Computed values

Q: What does HISS give for HfPd6Zn in P4/mmm (+1.5% biaxial strain in the (001) plane, other dimensions held)?
A: The density of states within about 0.2 eV of the Fermi level is 0.347 states/eV per atom, the energy relative to the unstrained cell is 7.526 meV/atom and the mean in-plane stress, positive in tension is 5.089 GPa.

Task: estimate the r2SCAN result for dicobalt nitride (Co2N) in Pnnm (+1.8% shear strain between [001] and [100]).
Answer: mean distance to the nearest neighbour 1.861 Å, shortest distance from Co to its first shell of neighbours 1.861 Å and longest distance from Co to its first shell of neighbours 1.886 Å

Task: estimate the LDA result for Ta3Nb3As3Sb2P in C2 (-2.25% biaxial strain in the (001) plane).
Answer: volume 17.2 Å³ per atom

Task: estimate the r2SCAN result for CdZn2S3 in Imm2.
Answer: lowest optical phonon at the zone centre (negative if imaginary) 63.74 cm⁻¹, mean lattice thermal conductivity at 300 K 13.33 W/(m K) and mean lattice thermal conductivity at 300 K with a single isotope of each element 14.04 W/(m K)